First-principles data

r2SCAN gives CrGaPt$_{2}$O$_{8}$ in Cmmm (temperature: 600 K) a median speed of heat-carrying phonons along the highest-κ direction of 3.2 km s⁻¹ and a median lifetime of heat-carrying phonons along the direction of highest thermal conductivity of 7.7 ps. HSE06 + spin-orbit coupling predicts that hole transport in ZrBaO$_{3}$ in I4/mcm has a thermopower at 300 K for a doping level of 1e+18 cm⁻³ of 740 μV/K, a thermopower at 300 K for a doping level of 1e+19 cm⁻³ of 542 μV/K, a thermopower at 300 K for a doping level of 1e+20 cm⁻³ of 345 μV/K and a thermopower at 300 K for a doping level of 1e+21 cm⁻³ of 157 μV/K. r2SCAN predicts that Bi2(SO4)3 in C2/c has an α$_{a}$ (300 K) of 11.2 ppm/°C, an α$_{b}$ (300 K) of 2.8 ppm/°C and a coefficient of thermal expansion (CTE) in the c direction at 300 K of 26.0 ppm/°C. r2SCAN gives Ta6S in C2/c a highest phonon frequency ω$_{max}$ of 395 cm^-1, a mean phonon frequency of 161 cm^-1, a Debye temperature from the mean lattice vibrational frequency of 309 K, a widest gap in the phonon density of states of 47 cm^-1, a vibrational energy at 0 K of 29.9 meV/atom and a constant-volume specific heat (Cv, 298 K) of 0.147 J g⁻¹ K⁻¹.